| Crystal | Symmetry | Theory | Theoretical minimum direct energy gap [eV] |
|---|---|---|---|
| Ge<sub>2</sub>Pb<sub>3</sub>ZnO<sub>6</sub> | P4mm, No. 99 | rev-vdW-DF2 | 1.108 |